Computed values

Within B3LYP-D4/C-PCM, the second transition state in the aqueous cleavage of the Si-Sb bond of SiH2(OH)-SbH2 (a cluster model of antimony-doped silicon) by OH⁻ with N(CH3)4⁺ (3 further explicit waters, etchant at 1 mol/L, its parts already together, direct path with no adduct; at this point: H transfer) is found to have a Si–Sb distance to the leaving group of 4.307 Å and an imaginary-mode frequency ν_i (magnitude) of 1234 1/cm.